First-principles data

Cu2La (I41/amd) was studied in LDA (remark: doubtful: it includes the strain energy of another functional's geometry), where its enthalpy of formation equals -0.1 eV/atom.